Computed values

Crystal, Space group, Theory, Remark, Energy relative to the R3c structure [meV/atom]
orthorhombic AgNO₃, #18, DFT-r2SCAN, doubtful: it includes the strain energy of another functional's geometry, 19.54